{"formula": "OsGa3", "sg": "P42/mnm", "case": "(111) surface", "xc": "r2SCAN+rVV10", "surface energy per unit area [J m-2]": 1.6}
{"formula": "CrVO4-III (111)", "xc": "r2SCAN+U+rVV10", "surface energy per unit area [J m-2]": 1.4}
{"formula": "rhombohedral Bi2InS4 (0001)", "sg": "R-3m", "xc": "r2SCAN+rVV10", "surface energy per unit area [J m-2]": 0.1}
{"formula": "4H-SiC (10-16)", "xc": "r2SCAN+rVV10", "remark": "may be polar", "surface energy per unit area [J m-2]": 3.7, "expt.": "SiC (hexagonal, P63mc): mean surface energy = 3 J/m²"}
{"formula": "tetragonal Sr2CuGaO3S (001)", "sg": "P4/nmm", "xc": "r²SCAN", "surface energy per unit area [J m-2]": 0.8}
{"formula": "olivine-type MgAl2S4 (010)", "xc": "r²SCAN", "surface energy per unit area [J m-2]": 0.7}
{"formula": "Pt17SiO36", "sg": "P-3m1", "case": "(10-12) surface", "xc": "r2SCAN+rVV10", "remark": "may be polar", "surface energy per unit area [J m-2]": 1.2}
{"formula": "monoclinic Y4HfN5 (31-2)", "sg": "C2/m", "xc": "r²SCAN", "surface energy per unit area [J m-2]": 1.2}
{"formula": "Hf15MoO32", "sg": "Cm", "case": "(001) surface", "xc": "r²SCAN", "remark": "may be polar", "surface energy per unit area [J m-2]": 1.3}
{"formula": "triclinic Bi24RhSb7S48 (101)", "sg": "P1", "xc": "r2SCAN+rVV10", "surface energy per unit area [J m-2]": 0.4}
{"formula": "cubic LaOF (110)", "sg": "F-43m", "xc": "r²SCAN", "surface energy per unit area [J m-2]": 0.8}
{"formula": "orthorhombic AgPTe (100)", "sg": "Pnma", "xc": "r²SCAN", "surface energy per unit area [J m-2]": 0.2}
{"formula": "orthorhombic DyMnOs (001)", "sg": "Cmcm", "xc": "r²SCAN", "surface energy per unit area [J m-2]": 1.8}
{"formula": "tetragonal TaNb2Si2 (221)", "sg": "P4/mbm", "xc": "r²SCAN", "surface energy per unit area [J m-2]": 2.2}
{"formula": "orthorhombic Ti2TaC3 (103)", "sg": "Immm", "xc": "r²SCAN", "surface energy per unit area [J m-2]": 1.7}
{"formula": "monoclinic In4Se3S2 (201)", "sg": "C2/m", "xc": "r2SCAN+rVV10", "surface energy per unit area [J m-2]": 0.4}